transition-state theory on HSE06-D3(BJ)//r²SCAN+rVV10 with a ωB97M-V cluster correction gives the etch step (*O)2SiF2 + H2(g) → (*O)SiHF2 + *OH (H2 breaking the Si-O back bond) on α-quartz SiO2(0001) slab at a geminal hydroxyl coverage of 9.7 OH/nm² (1.44 nm² slab model) (remark: r2SCAN+rVV10 missed its lab check on barriers; a higher saddle may lie on the way; a lower path may exist) a log10 reaction rate (s⁻¹ per free site, from gas, 1 Torr, 25 °C) of -40.3, a log10 reaction rate (s⁻¹ per free site, from gas, 1 Torr, 250 °C) of -21.3 and a log10 reaction rate (s⁻¹ per free site, from gas, 1 Torr, 600 °C) of -11.2.
transition-state theory on HSE06-D3(BJ)//r²SCAN+rVV10 with a CCSD(T) cluster correction predicts that the etch step H(g) → H (on its neighbour Si), with the surface's Si-Si parted (the first reaction of H• near the Si-Si back bond of (*Si)2(*SiCl)SiCl) on mono-Cl-terminated Si(100)-(2×1) (one Cl bonded to each dimer atom) (A = 1.18 nm² per surface cell) (remark: this method missed its lab check on barriers; a lower path may exist; another bond may react more easily; semilocal DFT tends to lower or remove radicals' barriers; the saddle may be that of another motion) has a log10 of the rate per empty site in s⁻¹ for gas-phase reactant at 1 Torr crossing the barrier at 25 °C of 4.2, a log10 of the rate per empty site in s⁻¹ for gas-phase reactant at 1 Torr crossing the barrier at 250 °C of 4.7 and a log10 of the rate per empty site in s⁻¹ for gas-phase reactant at 1 Torr crossing the barrier at 600 °C of 4.9.